PBEsol ΔSCF on r2SCAN+rVV10 geometries run on Si₀.₅Ge₀.₅(100)-(2×1) with the dangling bond of every dimer atom saturated by one H, surface Si atom (bonded to Si and 2 Ge, and to Zr of the adsorbate; 0.1 Å above the adsorbate-free surface's top heavy atom) beside the adsorbed product of the step Si-H* + Zr(NMe2)4 → Si-Zr(NMe2)3* + HNMe2, at a coverage of 0.82/nm² (remark: its lab check passed, but had no case like this; one random arrangement of the alloy; the product may have lower forms) finished: Si 2p3/2 XPS binding energy referred to the vacuum level of the surface before adsorption and calibrated to a single measured peak = 103.71 eV, binding energy offset of the silicon 2p3/2 photoemission peak from the substrate's own peak = -0.37 eV
optB88-vdW//rev-vdW-DF2 run on AlH₂I_ad → AlHI_ad + H_ad on Al-terminated γ-TiAl (110) (remark: this method puts whole depositions too far uphill; a bond is so stretched that an adsorbate may be little more than its pieces) finished: ΔE_rxn (species adsorbed separately) = -0.26 eV
LAK on r2SCAN geometries run on a-InGaZnO (In:Ga:Zn = 2:1:1), O atom (bonded to 2 In and 2 Zn; 2.49 Å from the defect) at interstitial H (charge -1; as H on metal; nearest metals Zn at 1.7 Å, In at 1.9 Å, In at 2.6 Å, Zn at 2.7 Å and In at 3.0 Å) (remark: such values missed their lab check; a learned potential made the glass; usually not the lowest form at this charge) finished: C_Q (e²qQ/h) of ¹⁷O = 3.00 MHz
PBEsol on HSE06 geometries run on cubic gallium arsenide, F(As) defect, charge +1, spin 1/2, about Cs symmetry, nucleus: Ga with 4 As at 2.45 to 2.46 Å, 4.04 Å from the atom with the most spin, mean of 2 alike (remark: this charge is never the stable one; the isotropic part lacks core polarization) finished: A_iso(⁶⁹Ga) = 80.7 MHz, ⁶⁹Ga anisotropic hyperfine parameter b (A∥ = a + 2b) = 4.71 MHz
transition-state theory on HSE06-D3(BJ)//r2SCAN+rVV10 run on otherwise clean Si(001)-(2×1) surface, reaction SiH2CH3* → SiH2* + CH3* (decomposition of an adsorbed fragment; the group's CH3 moves to a surface Si atom that is bonded to its site, and its Si atom bonds to a surface Si atom that is bonded to its site) at neighbouring atoms of two dimers in one row (Si-SiH2CH3 and Si-H), surface supercell of 2.36 nm² (remark: r2SCAN+rVV10 missed its lab check on barriers; a bare dimer is flat rather than buckled in some state) finished: log₁₀ of the first-order rate constant for barrier crossing at 400 °C, in s⁻¹ = 3.3, log₁₀ of the first-order rate constant for barrier crossing at 600 °C, in s⁻¹ = 5.2, log₁₀ of the first-order rate constant for barrier crossing at 800 °C, in s⁻¹ = 6.4, log₁₀ of the first-order rate constant for barrier crossing at 1000 °C, in s⁻¹ = 7.2
CCSD(T)//PBE0-D3(BJ) run on gas-phase reaction AlMe2(NCO) → AlMe2 + NCO (remark: not checked against measurements) finished: bond dissociation enthalpy at 298 K = 528.9 kJ mol⁻¹
r2SCAN ΔSCF run on 2H-WSe2 [P63/mmc], O on Se's site next to a vacancy of Se, 2H polytype, at the measured lattice, charge 0, atom: Se with 3 W at 2.52 to 2.56 Å and 1 O at 3.21 Å, 3.2 Å from the defect (remark: such values missed their lab check, which had only other elements) finished: Se 3d core-level binding energy shift from the defect-free crystal = 0.05 eV, Se 3d initial-state CLS vs. defect-free bulk = 0.08 eV, ΔE_B(Se 3d) due to final-state effects (vs. the pristine host) = -0.03 eV
r2SCAN+rVV10 on rescaled rev-vdW-DF2 geometries run on Ge in place of one Co atom 4.0 Å below the ferromagnetic Co(0001) surface (remark: the same calculation in rev-vdW-DF2 missed its lab check on pure metals) finished: Ge_Co defect formation energy (μ_Ge from solid Ge, μ_Co from ferromagnetic bulk Co) = -0.14 eV